formula, case, functional, remark, net growth per cycle (GPC) of Rh at 100 °C [atoms/nm²]
"thermal ALD of Rh on Rh(111) from [RhCl(CO)2]2, then CH3CH2OH", "doses: 10 Pa for 2 s then 100 Pa for 10 s, with 5 s purges", a mean-field microkinetic model on r²SCAN+rVV10//rev-vdW-DF2 (worse than guessing on published processes), "this model missed its lab check; the model has no sink for the precursor's carbon, so any that stays limits growth; the slab's lower magnetic state isn't used; no growth of Rh, with solid C favoured; that may be false, as this functional puts deposition too far uphill; not yet steady", 0.00